Computed values

| compound | space group | theory | remark | bulk modulus [GPa] |
|---|---|---|---|---|
| MgRh2 | Fd-3m | PET-OMat-S (machine-learned potential) | - | 156 |
| NbRh2Al3 | P4/mmm | hybrid DFT (HSE06) | - | 191 |
| Pd9MgZn2 | P-3m1 | DFT (PBEsol) | - | 173 |
| Pb2F2ClBr | P4mm | PET-MAD-S 1.6 (machine-learned potential) | - | 45 |
| Tl2LiAgThO4 | Cm | PBEsol0+SOC | - | 36 |
| LaPbSOCl | Pm | SevenNet-0+D3(BJ) (machine-learned potential) | - | 40 |
| Ge6SeS5 | Cm | rVV10 | doubtful: it relaxed to a cell whose proportions differ from the given one's by over 8% | 32 |
| ordered Hf0.25Zr0.75N | Pm-3m | SOGGA | - | 280 |